First-principles data

r2SCAN meta-GGA run on In_P near the Al₂O₃/In-terminated InP(001) interface, 1.1 Å into the InP from interface 2, the lower cation-terminated (001) face of InP against Al2O3, at a site bonded to 4 In (remark: one site in one model; one charge is only metastable; includes a wider rearrangement of the stack; the same calculation in HSE06 missed its lab check) finished: (+3/+2) charge transition level above the VBM of InP = -0.09 eV, (0/-1) charge transition level above the VBM of InP = 1.05 eV, (-1/-2) charge transition level above the VBM of InP = 1.31 eV